formula & symmetry & system & theory & remark & surface formation energy [J/m²] \\
\hline
(11-20) MgTi5 surface & P-6m2 & film 5.8 angstroms in thickness & PET-OMat-S (machine-learned potential) & - & 1.6 \\
(100) BaPt2As2 surface & I4/mmm & film 6.7 angstroms in thickness & DFT (r2SCAN) & - & 0.9 \\
(100) MnZn2N3 surface & Cmc2_1 & film 9.4 angstroms in thickness & DFT (r2SCAN) & not the ground state & 1.2 \\
(110) Ta4Rh surface & I4/m & film 10.1 angstroms in thickness & DFT (r2SCAN) & - & 3.5 \\
PbCd2SeTe2 & Cm & (010) surface, 11.3 Å film & DFT (LDA) & doubtful: it includes the strain energy of another functional's geometry & 0.3 \\
In5N2P2Sb & I-4m2 & (100) surface, 3.9 Å film & vdW-DF3-opt2 & doubtful: it includes the strain energy of another functional's geometry & 0.5 \\
(100) AgCu surface & P4/nmm & film 7.1 angstroms in thickness & vdW-DF-C09 & doubtful: it includes the strain energy of another functional's geometry & 1.8 \\
(010) Hf2ZrCoCu2Al3 surface & Amm2 & film 5.6 angstroms in thickness & DFT (r2SCAN) & - & 2.2 \\
(100) KLiS surface & P4/nmm & film 17.1 angstroms in thickness & TM & doubtful: it includes the strain energy of another functional's geometry & 0.5 \\
Fe5Co3PtNi & P4mm & (110) surface, 3.8 Å film & HSEsol & doubtful: it includes the strain energy of another functional's geometry & 2.5 \\
PdAu4Al & Amm2 & (010) surface, 8.0 Å film & hybrid DFT (HSE06) & doubtful: it includes the strain energy of another functional's geometry & 1.0 \\
Ti4Ag3 & I4/mmm & (110) surface, 10.2 Å film & BEEF-vdW & doubtful: it includes the strain energy of another functional's geometry & 1.7 \\